DFT results

At the scalar-relativistic PBE0 level, the isolated neutral H–S diatomic system (lowest-energy state found, with respect to the isolated atoms) (remark: not checked against measurements) shows an interaction energy (0.6 Å apart) of 33.60 eV, an interaction energy (0.7 Å apart) of 17.58 eV, an interaction energy (0.8 Å apart) of 8.066 eV, an interaction energy (0.9 Å apart) of 2.468 eV, an interaction energy (1 Å apart) of -0.756 eV and an interaction energy (1.1 Å apart) of -2.526 eV.